First-principles data

## amorphous oxide with a metal composition of In:Ga:Zn = 4:2:3, O atom (bonded to 2 In and 1 Ga; 3.11 Å from the defect) at an O vacancy holding one H (charge +1; as H on metal; the missing O was bonded to 1 In, 1 Ga and 1 Zn; nearest metals Ga at 1.9 Å, Zn at 2.3 Å, In at 2.6 Å, Zn at 3.0 Å and In at 3.5 Å)
LAK on r2SCAN geometries results
remark: such values missed their lab check; a learned potential made the glass
nuclear quadrupole coupling constant C_Q of ¹⁷O: 4.00 MHz